Computed values

Formula & System & Method & Remark & Result \\
\hline
uncovered (-111) face of HfO₂ in the monoclinic phase & one impact of a neutral 25 eV Ar atom, incident 30° off normal, on a line 1.97 Å from O 1.0 Å below the top and 0.48 Å from Hf 1.5 Å below the top, slab at 0 K, depth measured down from the highest host atom, negative above it & r2SCAN molecular dynamics & one trajectory, not a mean & depth of the projectile (at 37.4 fs) -0.08 Å; depth of the projectile (at 41.6 fs) -0.15 Å; depth of the projectile (at 59.2 fs) -1.31 Å; depth of the projectile (at 67.3 fs) -1.89 Å; depth of the projectile (at 75.4 fs) -2.48 Å; depth of the projectile (at 91.6 fs) -3.64 Å \\
amorphous SiO₂ with 4.1 OH/nm² & band of the symmetric Si-O stretch of O bonded to two Si (mixed with the skeletal bend at Si bonded to C, Cl and two O; the higher in wavenumber of 2 such; 3 modes per cell) at the reacting site after the step O-H* + O-Si(nPr)Cl2* → (O)2Si(nPr)Cl* + HCl (earlier: Si(nPr)Cl3 binds at O-H and loses Cl as HCl), computational cell 1.5 nm² in area & r2SCAN+rVV10 & such values missed their lab check in r2SCAN+rVV10; one small patch, and a learned potential made the glass; the product may have lower forms; less sure, as it couples to atoms that were held & harmonic wavenumber (intensity-weighted mean) 804 cm-1; harmonic wavenumber with D in place of H 738 cm-1 \\